Calculated properties

Ta4W5 [P-3m1, No. 164] was studied in r2SCAN, where its colour CIELAB (L*) equals 79, its colour CIELAB (a*) equals 1, its colour CIELAB (b*) equals 3 and its colour CIELAB (C*) equals 3. Within r2SCAN, Y2MgAu2 [P4/mbm, No. 127] is found to have a colour CIELAB (L*) of 78, a colour CIELAB (a*) of 2, a colour CIELAB (b*) of 0.00 and a colour CIELAB (C*) of 2.